Q: What does DFT (r2SCAN) give for Fe5Si2B (I4/mcm, tetragonal)?
A: The nearest neighbours (B–B) is 2.21 Å, the nearest neighbours (Fe–Fe) is 2.21 Å, the nearest neighbours (Fe–B) is 2.22 Å and the nearest neighbours (Fe–Si) is 2.31 Å.

Task: estimate the DFT (r2SCAN) result for Sr6Ca3Ir (Cmcm).
Answer: nearest neighbours (Ca–Ir) 2.74 Å, nearest neighbours (Sr–Ir) 2.90 Å, nearest neighbours (Ca–Ca) 4.04 Å and nearest neighbours (Sr–Ca) 4.05 Å

Q: What does r2SCAN+rVV10 give for C15H16O2 (P21, monoclinic)?
A: The nearest neighbours (C–H) is 1.09 Å, the nearest neighbours (C–O) is 1.21 Å and the nearest neighbours (C–C) is 1.50 Å.

Task: estimate the DFT (r2SCAN) result for SrHg4F12 (Im-3).
Answer: nearest neighbours (Hg–F) 2.21 Å and nearest neighbours (Sr–F) 2.72 Å